Computed values

rMS-RPBEl run on Pt7Cu (Fm-3m), at 2.5 GPa finished: N(E) within ~0.2 eV of EF = 1.104 states/eV per atom
DFT-PBEsol run on Hf4InGa (#65) finished: N(E) within ~0.2 eV of EF = 0.432 states/eV per atom
DFT (LDA) run on Pb2Se3 (#167) finished: N(E) within ~0.2 eV of EF = 0.872 states/eV per atom
DFT (LDA) run on BaLaTi2O5 (#123) finished: N(E) within ~0.2 eV of EF = 0.381 states/eV per atom
DFT-HSE06 run on Rh4Zn3As (#139), keeping the Rh4Zn3Sb lattice finished: N(E) within ~0.2 eV of EF = 0.174 states/eV per atom
DFT-r2SCAN run on HfTiZr4Si4 (P4/m), +2% biaxial strain in the (001) plane, other dimensions held finished: N(E) within ~0.2 eV of EF = 0.834 states/eV per atom, ΔE vs. the undeformed cell = 15.05 meV/atom, average in-plane stress (σxx + σyy)/2 (tensile > 0) = 6.397 GPa
DFT-HSE06 run on Hf2Rh2GaAl (P-6m2) finished: N(E) within ~0.2 eV of EF = 0.410 states/eV per atom
BEEF-vdW run on Mn3Fe3PtCo (#99), under biaxial strain of +1.5% in the (001) plane, other dimensions fixed (remark: doubtful) finished: N(E) within ~0.2 eV of EF = 1.240 states/eV per atom, spin polarisation near the Fermi level = -15.01 %, maximum spin magnetic moment on a single atom = 2.354 μ_B
DFT-PBEsol run on PdNi2CoIn2 (#65) finished: N(E) within ~0.2 eV of EF = 1.029 states/eV per atom, spin polarisation near the Fermi level = -51.08 %, maximum spin magnetic moment on a single atom = 2.055 μ_B
optB88-vdW run on ZrTaSTe3 (#156), under biaxial strain of +3% in the (0001) plane, other dimensions fixed finished: N(E) within ~0.2 eV of EF = 0.724 states/eV per atom, ΔE vs. the undeformed cell = 16.26 meV/atom, average in-plane stress (σxx + σyy)/2 (tensile > 0) = 3.098 GPa
LAK run on Sc2TiAs3 (I4/mmm) finished: N(E) within ~0.2 eV of EF = 0.402 states/eV per atom
DFT-r2SCAN run on Ba4Ir2AuZn (P-6m2) finished: N(E) within ~0.2 eV of EF = 0.765 states/eV per atom